First-principles data

| Crystal | Space group | Functional | Result |
|---|---|---|---|
| In$_{3}$Te$_{2}$Se$_{2}$ | R$\bar{3}$m | r2SCAN+rVV10 | plasma frequency along a 3.90 eV; plasma frequency along b 3.90 eV; plasma frequency along c 1.35 eV; highest plasma frequency of any direction 3.90 eV |
| BiScSe$_{2}$ | R$\bar{3}$m | r2SCAN+rVV10 | plasma frequency along a 4.98 eV; plasma frequency along b 4.98 eV; plasma frequency along c 0.72 eV; highest plasma frequency of any direction 4.98 eV |
| B1 CdTe | - | r2SCAN+rVV10 | plasma frequency along a 3.27 eV; plasma frequency along b 3.27 eV; plasma frequency along c 3.27 eV; highest plasma frequency of any direction 3.27 eV |
| rhombohedral MoB$_{2}$ | - | r2SCAN+rVV10 | plasma frequency along a 5.57 eV; plasma frequency along b 5.57 eV; plasma frequency along c 7.55 eV; highest plasma frequency of any direction 7.55 eV |
| Y4Sb3S | R-3m | r2SCAN+rVV10 | plasma frequency along a 3.39 eV; plasma frequency along b 3.39 eV; plasma frequency along c 2.03 eV; highest plasma frequency of any direction 3.39 eV |
| Ti$_{2}$TaCo | Fm$\bar{3}$m | r2SCAN+rVV10 | plasma frequency along a 4.75 eV; plasma frequency along b 4.75 eV; plasma frequency along c 4.75 eV; highest plasma frequency of any direction 4.75 eV |
| C38-type MnAlGe | - | r2SCAN+rVV10 | plasma frequency along a 3.58 eV; plasma frequency along b 3.58 eV; plasma frequency along c 3.69 eV; highest plasma frequency of any direction 3.69 eV; excess of the majority spin's squared plasma frequency over the minority's 5.5 eV² |
| LiAu2Ga2 | Pmmn | r2SCAN+rVV10 | plasma frequency along a 8.10 eV; plasma frequency along b 7.19 eV; plasma frequency along c 5.79 eV; highest plasma frequency of any direction 8.10 eV |
| LiMgIn | P6$_{3}$/mmc | r2SCAN+rVV10 | plasma frequency along a 4.77 eV; plasma frequency along b 4.75 eV; plasma frequency along c 6.22 eV; highest plasma frequency of any direction 6.22 eV |
| Pd4Au3Ga | I4/mmm | r2SCAN+rVV10 | plasma frequency along a 4.05 eV; plasma frequency along b 4.05 eV; plasma frequency along c 4.29 eV; highest plasma frequency of any direction 4.29 eV |
| Rb$_{2}$LaNb$_{2}$O$_{7}$ | Cmcm | r²SCAN | plasma frequency along a 0.05 eV; plasma frequency along b 2.87 eV; plasma frequency along c 2.94 eV |
| Pd$_{4}$Pt$_{5}$ | I4/mmm | r2SCAN+rVV10 | plasma frequency along a 6.71 eV; plasma frequency along b 6.71 eV; plasma frequency along c 6.69 eV; highest plasma frequency of any direction 6.71 eV |
| LiSn | Fd-3m | r2SCAN+rVV10 | plasma frequency along a 4.90 eV; plasma frequency along b 4.90 eV; plasma frequency along c 4.90 eV; highest plasma frequency of any direction 4.90 eV |
| K3Ta2O7 | I4/mmm | r²SCAN | plasma frequency along a 1.70 eV; plasma frequency along b 1.70 eV; plasma frequency along c 0.07 eV |
| InZr$_{4}$Se$_{8}$ | R$\bar{3}$m | r2SCAN+rVV10 | plasma frequency along a 2.36 eV; plasma frequency along b 2.36 eV; plasma frequency along c 0.75 eV; highest plasma frequency of any direction 2.36 eV |
| Ta$_{5}$Ga$_{2}$As | I4/mcm | r2SCAN+rVV10 | plasma frequency along a 2.70 eV; plasma frequency along b 2.70 eV; plasma frequency along c 2.54 eV; highest plasma frequency of any direction 2.70 eV |